{"formula": "tetragonal CdHg3Te4", "sg": "P-4m2", "xc": "r2SCAN+D4", "calculated gap between filled and empty levels [eV]": 0.000}
{"formula": "monoclinic Cs2Rb2AsI", "sg": "Cm", "xc": "optB88-vdW", "remark": "doubtful: it includes the strain energy of another functional's geometry", "energy of mixing from Cs4AsI and Rb4AsI in the R-3m structure [meV/atom]": 5.991}
{"formula": "hexagonal Sc3Ni2In4", "sg": "P-6", "case": "neutral missing nickel atom (9-fold site), 27-atom supercell, referenced to the pure elements", "xc": "LDA", "remark": "doubtful: it includes the strain energy of another functional's geometry", "defect formation energy [eV]": 1.7}
{"formula": "rhombohedral La2Ru3Ni", "sg": "R-3m", "case": "neutral missing nickel atom, 24-atom supercell, referenced to the pure elements", "xc": "HSE06", "remark": "doubtful: it includes the strain energy of another functional's geometry", "defect formation energy [eV]": 1.5}
{"formula": "rhombohedral MgHfAs2", "sg": "R-3m", "case": "(11-20)-oriented surface, 11.4 Å thick", "xc": "MS1", "density of states within about 0.2 eV of the Fermi level [states/eV per atom]": 0.092}
{"formula": "MgTl2SiTe4", "sg": "I-42m", "case": "(100) surface, 8.3 Å film", "xc": "r2SCAN", "electron affinity [eV]": 4.5}
{"formula": "zinc blende gallium phosphide", "case": "substitutional rhenium impurity at the gallium site, site fraction 1/16", "xc": "r2SCAN+D3(BJ)", "calculated widest gap near the Fermi level [eV]": 0.947, "calculated gap between filled and empty levels [eV]": 0.947, "measured": "GaP (F-43m): band gap = 2.24 eV (p-type)"}
{"formula": "orthorhombic Ta4Co3Ir3Al6", "sg": "Fmm2", "xc": "PBEsol+DMFT", "calculated band gap [eV]": 0.0}
{"formula": "trigonal Au4In3Sn2Sb", "sg": "P3m1", "xc": "r2SCAN-L", "density of states within about 0.4 eV of the Fermi level [states/eV per atom]": 0.385}
{"formula": "α-cesium perrhenate", "sg": "I4_1/amd", "case": "(001)-oriented surface, 14.7 Å thick", "xc": "WC", "electron affinity [eV]": 3.2}
{"formula": "tetragonal Co2NiGa3", "sg": "P4/mmm", "case": "substitutional iron impurity at the cobalt site, site fraction 1/8", "xc": "r2SCAN", "substitution energy [eV]": 0.6}
{"formula": "monoclinic Hf4Nb2Al3C3", "sg": "C2/c", "case": "neutral missing hafnium atom (site 1 of 2), supercell size: 24 atoms", "xc": "optB88-vdW", "density of states within about 0.4 eV of the Fermi level [states/eV per atom]": 0.453}
{"formula": "orthorhombic Sc2Al3N5", "sg": "Imm2", "case": "substitutional sulfur impurity at the nitrogen site (next to 4 Al), site fraction 1/25", "xc": "MACE-MPA-0 (machine-learned potential)", "substitution energy [eV]": 0.8}
{"formula": "orthorhombic TaW3Mo4", "sg": "Pmmm", "case": "neutral missing tantalum atom, supercell size: 32 atoms", "xc": "PBEsol", "density of states within about 0.4 eV of the Fermi level [states/eV per atom]": 0.585}
{"formula": "tetragonal Ti3Sb", "sg": "I4/mcm", "case": "(101)-oriented surface, 4.6 Å thick", "xc": "LDA", "density of states within about 0.2 eV of the Fermi level [states/eV per atom]": 1.140}
{"formula": "tetragonal CeRh2B2C", "sg": "I4/mmm", "xc": "r2SCAN", "remark": "doubtful: the average over energy may be far from the value at the Fermi level itself, and can even change the other way", "density of states within about 0.2 eV of the Fermi level [states/eV per atom]": 0.752}
{"formula": "GeSb4Se7", "sg": "P-3m1", "xc": "r2SCAN+rVV10", "lattice constant a [Å]": 4.016, "lattice constant c [Å]": 22.55}
{"formula": "hexagonal CrRh3", "sg": "P-6m2", "case": "(11-20)-oriented surface, 6.6 Å thick", "xc": "r2SCAN", "remark": "doubtful", "mean distance to the nearest neighbour [Å]": 2.538, "distance between the film's outermost nuclei [Å]": 6.038, "shortest distance between two atoms [Å]": 2.473}
{"formula": "tetragonal ZrNbN", "sg": "P4/nmm", "case": "(100)-oriented surface, 6.6 Å thick", "xc": "SevenNet-0 (machine-learned potential)", "surface energy [J/m²]": 1.7}
{"formula": "rhombohedral BiRu2AlO6", "sg": "R3", "case": "neutral missing ruthenium atom (site 2 of 2), supercell size: 40 atoms", "xc": "r2SCAN", "mean outward shift of the defect site's first shell of neighbours [Å]": 0.057, "largest shift of a host atom [Å]": 0.576}
{"formula": "tetragonal HfTaV2Ge2", "sg": "P4mm", "case": "neutral missing tantalum atom, supercell size: 24 atoms", "xc": "HSE06", "density of states within about 0.4 eV of the Fermi level [states/eV per atom]": 0.391}
{"formula": "trigonal AuAg8In3", "sg": "P3m1", "case": "neutral indium-on-silver antisite (site 3 of 8), 48-atom supercell, referenced to the pure elements", "xc": "r2SCAN+D3(BJ)", "defect formation energy [eV]": -0.3}
{"formula": "orthorhombic OsGa2", "sg": "Fddd", "case": "neutral gallium-on-osmium antisite, Ga-rich limit, 36-atom supercell", "xc": "HSE06", "remark": "doubtful: it includes the strain energy of another functional's geometry", "defect formation energy [eV]": 3.0}
{"formula": "orthorhombic Sc5Ni2Sn", "sg": "Fmmm", "case": "substitutional palladium impurity at the nickel site, site fraction 1/8", "xc": "PBEsol", "substitution energy [eV]": -0.7}